DFT results

Q: What does DFT (PBEsol) give for a neutral Si monovacancy in ScInSi2O7 (C2) (33-atom supercell)?
A: The total spin magnetic moment of the cell is 4 Bohr magnetons and the largest atomic spin magnetic moment is 0.779 Bohr magnetons.

Q: What does r2SCAN meta-GGA give for C substituting for N (site 4 of 4) in In3Al2GaN6 (Cm) (1 of 24 replaced)?
A: The total spin magnetic moment of the cell is 1 Bohr magnetons and the largest atomic spin magnetic moment is 0.292 Bohr magnetons.

Task: estimate the DFT (PBE) result for a neutral Mg monovacancy (site 1 of 2) in MgZn2O3 (P1) (24-atom supercell).
Answer: total spin magnetic moment of the cell 2 Bohr magnetons and largest atomic spin magnetic moment 0.329 Bohr magnetons

Q: What does SCAN give for N substituting for O in calcite-type InBO3 (R-3c) (4.17% N substitution)?
A: The total spin magnetic moment of the cell is 1 Bohr magnetons and the largest atomic spin magnetic moment is 0.613 Bohr magnetons.

Q: What does DFT (PBEsol) give for a neutral Mg monovacancy (site 1 of 2) in Mg2BiSb3O12 (Cmm2) (36-atom supercell) (remark: doubtful: the moment doesn't fit the electron count, so bands are partly filled on this k-mesh)?
A: The total spin magnetic moment of the cell is 0.972 Bohr magnetons and the largest atomic spin magnetic moment is 0.351 Bohr magnetons.

Task: estimate the DFT (PBE) result for neutral As on the Al site (site 2 of 5) in Ga3Al5As4Sb4 (P3m1) (48-atom supercell) (remark: doubtful).
Answer: total spin magnetic moment of the cell 0.291 Bohr magnetons and largest atomic spin magnetic moment 0.092 Bohr magnetons

Q: What does revPBE+D3(BJ) give for a neutral Al vacancy (site 2 of 3) in GaAlAs2 (P1) (24-atom cell) (remark: doubtful)?
A: The total spin magnetic moment of the cell is 0.140 Bohr magnetons and the largest atomic spin magnetic moment is 0.076 Bohr magnetons.

Task: estimate the r2SCAN meta-GGA result for F substituting for O (3-fold site) in manganite (HMnO2) (1 of 16 replaced) (remark: doubtful).
Answer: total spin magnetic moment of the cell 0.085 Bohr magnetons and largest atomic spin magnetic moment 3.654 Bohr magnetons

Q: What does DFT (PBEsol) give for As substituting for Se in Sn2S3Se (Imm2) (1 of 4 replaced) (remark: doubtful)?
A: The total spin magnetic moment of the cell is 0.001 Bohr magnetons and the largest atomic spin magnetic moment is 0.000 Bohr magnetons.

Task: estimate the DFT (PBEsol) result for Sn substituting for Mg in MgMnO3 (R-3) (1 in 8).
Answer: total spin magnetic moment of the cell 0.000 Bohr magnetons and largest atomic spin magnetic moment 2.344 Bohr magnetons

Task: estimate the DFT-LDA result for a neutral Na monovacancy (site 4 of 4) in Na4SnO3 (P1) (32-atom supercell) (remark: doubtful: the moment doesn't fit the electron count, so bands are partly filled on this k-mesh).
Answer: total spin magnetic moment of the cell 0.586 Bohr magnetons and largest atomic spin magnetic moment 0.065 Bohr magnetons

Q: What does HSE06 hybrid DFT give for As substituting for O (site 4 of 4) in HfZr2TiO8 (P2) (12.5% As substitution) (remark: doubtful)?
A: The total spin magnetic moment of the cell is 0.333 Bohr magnetons and the largest atomic spin magnetic moment is 0.103 Bohr magnetons.

Q: What does DFT (PBEsol) give for a neutral Cu vacancy (site 1 of 2) in Cu4InGa3O8 (P2/m) (32-atom cell)?
A: The total spin magnetic moment of the cell is 1 Bohr magnetons and the largest atomic spin magnetic moment is 0.128 Bohr magnetons.

Q: What does PBEsol+D3(BJ) give for S substituting for N (site 1 of 8) in GeSi5N8 (Pm) (1 of 16 replaced)?
A: The total spin magnetic moment of the cell is 1 Bohr magnetons and the largest atomic spin magnetic moment is 0.467 Bohr magnetons.

Q: What does DFT (PBE) give for C substituting for N (site 6 of 8) in InGa6AlN8 (Pm) (12.5% C) (remark: doubtful)?
A: The total spin magnetic moment of the cell is 0.195 Bohr magnetons and the largest atomic spin magnetic moment is 0.089 Bohr magnetons.

Task: estimate the PBE+D3 result for a neutral Ge monovacancy in Ge3N4 (I-43d) (28-atom supercell).
Answer: total spin magnetic moment of the cell 4 Bohr magnetons and largest atomic spin magnetic moment 0.693 Bohr magnetons

Q: What does r²SCAN+D3(BJ) give for Sb substituting for Se in 1T-HfSe2 (P-3m1) (1 in 18) (remark: doubtful)?
A: The total spin magnetic moment of the cell is 0.249 Bohr magnetons and the largest atomic spin magnetic moment is 0.052 Bohr magnetons.

Q: What does revPBE give for a neutral Mg monovacancy (site 2 of 2) in Mg4GeSiO8 (P3m1) (28-atom supercell)?
A: The total spin magnetic moment of the cell is 2 Bohr magnetons and the largest atomic spin magnetic moment is 0.279 Bohr magnetons.

Q: What does r2SCAN meta-GGA give for Mg substituting for Al (site 2 of 2) in GaAlN2 (P3m1) (1 of 8 replaced) (remark: doubtful: the moment doesn't fit the electron count, so bands are partly filled on this k-mesh)?
A: The total spin magnetic moment of the cell is 0.687 Bohr magnetons and the largest atomic spin magnetic moment is 0.147 Bohr magnetons.

Task: estimate the r²SCAN+rVV10 result for Al substituting for Mn in H4FeMnO4 (P2/m) (1 of 4 replaced) (remark: not the ground state).
Answer: total spin magnetic moment of the cell 30.07 Bohr magnetons and largest atomic spin magnetic moment 4.254 Bohr magnetons

Task: estimate the DFT (PBEsol) result for Cu substituting for Ca in calcite CaCO3 (R-3c) (25% Cu).
Answer: total spin magnetic moment of the cell 1 Bohr magnetons and largest atomic spin magnetic moment 0.611 Bohr magnetons

Q: What does PBE+D3(BJ) give for a neutral Te vacancy (next to 3 Bi) in MnBi2Te4 (R-3m) (28-atom cell)?
A: The total spin magnetic moment of the cell is 20 Bohr magnetons and the largest atomic spin magnetic moment is 4.181 Bohr magnetons.

Q: What does AM05 give for a neutral Pb monovacancy in Pb2FeTaO6 (Fm-3m) (40-atom supercell) (remark: not the ground state)?
A: The total spin magnetic moment of the cell is 18 Bohr magnetons and the largest atomic spin magnetic moment is 3.660 Bohr magnetons.

Q: What does DFT (PBE) give for a neutral Zn vacancy in ZnGeP2 (P-4m2) (32-atom cell) (remark: doubtful: the moment doesn't fit the electron count, so bands are partly filled on this k-mesh)?
A: The total spin magnetic moment of the cell is 0.616 Bohr magnetons and the largest atomic spin magnetic moment is 0.099 Bohr magnetons.

Task: estimate the r2SCAN meta-GGA result for S substituting for N in zinc-blende AlN (1 of 27 replaced) (remark: doubtful).
Answer: total spin magnetic moment of the cell 0.388 Bohr magnetons and largest atomic spin magnetic moment 0.002 Bohr magnetons

Q: What does vdW-DF give for Ag substituting for Cr in CrF2 (P21/c) (under -1.2% of biaxial strain in the (100) plane, 1 in 12)?
A: The total spin magnetic moment of the cell is 43 Bohr magnetons and the largest atomic spin magnetic moment is 3.745 Bohr magnetons.

Q: What does DFT-LDA give for neutral Pb on the I site (4-fold site) in Li4PbSe2I2 (P4/mmm) (36-atom supercell) (remark: doubtful)?
A: The total spin magnetic moment of the cell is 0.001 Bohr magnetons and the largest atomic spin magnetic moment is 0.000 Bohr magnetons.

Q: What does WC give for P substituting for Ge (next to 4 Si) in Si3Ge2Sn (P3m1) (biaxially strained by +1% in the ordered crystal's own (0001) plane, 1 out of 8) (remark: doubtful)?
A: The total spin magnetic moment of the cell is 0.316 Bohr magnetons and the largest atomic spin magnetic moment is 0.016 Bohr magnetons.

Task: estimate the DFT (PBEsol) result for As substituting for S in Zr2N2S (P6_3/mmc) (12.5% As substitution) (remark: doubtful).
Answer: total spin magnetic moment of the cell 0.333 Bohr magnetons and largest atomic spin magnetic moment 0.099 Bohr magnetons

Q: What does HSE03 give for N substituting for O in wurtzite ZnO (P6_3mc) (12.5% N substitution) (remark: doubtful)?
A: The total spin magnetic moment of the cell is 1 Bohr magnetons.

Task: estimate the DFT (PBE) result for Te substituting for Cl in CaHCl (P63/mmc) (1 in 8).
Answer: total spin magnetic moment of the cell 0.926 Bohr magnetons and largest atomic spin magnetic moment 0.307 Bohr magnetons

Task: estimate the RPBE result for Ge substituting for Al in InAlS3 (R32) (1 in 6) (remark: doubtful).
Answer: total spin magnetic moment of the cell 0.236 Bohr magnetons and largest atomic spin magnetic moment 0.041 Bohr magnetons